Simulation summary

crystal & symmetry & system & theory & remark & result \\
\hline
α-quartz silica & - & magnesium substitutional on silicon adjacent to a hydrogen interstitial defect, charge 0, spin 1/2, about C1 symmetry, nucleus: O with 1 Si at 1.62 Å and 1 Mg at 1.87 Å, 2.61 Å from the atom with the most spin & PBEsol on HSE06 geometries & - & isotropic hyperfine parameter a for ¹⁷O -19.2 MHz; uniaxial hyperfine constant b of the oxygen-17 nucleus (A∥ = a + 2b) -60.1 MHz; nuclear quadrupole coupling constant of ¹⁷O -5.64 MHz; integrated spin magnetization in the atom's Voronoi volume 0.400 electrons \\
monoclinic hafnia & P2$_{1}$/c, #14 & hafnium self-interstitial, charge +3, spin 1/2, about C1 symmetry, nucleus: O with 4 Hf at 2.04 to 2.22 Å, 2.04 Å from the atom with the most spin & r2SCAN on HSE06 geometries & in a test radical the isotropic part was over 25% off the all-electron value & isotropic hyperfine parameter a for ¹⁷O -2.73 MHz; uniaxial hyperfine constant b of the oxygen-17 nucleus (A∥ = a + 2b) -3.83 MHz \\